{"compound": "TaNi2Te3", "space_group": "P2_1/m", "method": "r²SCAN+rVV10", "ρ [g/cc]": 8.25, "energy above the convex hull of competing phases [meV atom⁻¹]": 2, "cohesive energy per atom [eV atom⁻¹]": 4.62, "density of states at the Fermi level [per eV per atom]": 0.38}
{"compound": "Ho3ScO6", "space_group": "Ia-3", "method": "HSE06", "ρ [g/cc]": 7.61, "energy above the convex hull of competing phases [meV atom⁻¹]": 26}
{"compound": "B2 RhAl", "method": "r²SCAN", "ρ [g/cc]": 8.17, "energy above the convex hull of competing phases [meV atom⁻¹]": -177, "cohesive energy per atom [eV atom⁻¹]": 5.68, "density of states at the Fermi level [per eV per atom]": 0.22, "experiment": "density = 8.1 g/cm³ (X-ray)"}
{"compound": "SrCu4P3", "space_group": "P4/mmm", "method": "r²SCAN", "ρ [g/cc]": 5.88, "energy above the convex hull of competing phases [meV atom⁻¹]": 9, "cohesive energy per atom [eV atom⁻¹]": 3.90, "density of states at the Fermi level [per eV per atom]": 0.28}
{"compound": "laurite (RuS2)", "method": "r²SCAN+rVV10", "ρ [g/cc]": 6.19, "cohesive energy per atom [eV atom⁻¹]": 5.02, "experiment": "density = 6.26 g/cm³ (laurite, 298 K, X-ray cell volume), cohesive energy = 4.88 eV per atom"}
{"compound": "Ta2Be", "space_group": "I4/mcm", "method": "r²SCAN", "ρ [g/cc]": 13.92, "energy above the convex hull of competing phases [meV atom⁻¹]": -16, "cohesive energy per atom [eV atom⁻¹]": 6.76, "density of states at the Fermi level [per eV per atom]": 0.58}
{"compound": "GdNbO4", "space_group": "C2/c", "method": "r²SCAN", "ρ [g/cc]": 6.85, "energy above the convex hull of competing phases [meV atom⁻¹]": -113, "cohesive energy per atom [eV atom⁻¹]": 7.05}
{"compound": "ordered Mg0.8Cd0.2Ag", "space_group": "P4/mmm", "method": "r²SCAN", "ρ [g/cc]": 6.88, "energy above the convex hull of competing phases [meV atom⁻¹]": 2, "cohesive energy per atom [eV atom⁻¹]": 2.41, "density of states at the Fermi level [per eV per atom]": 0.27}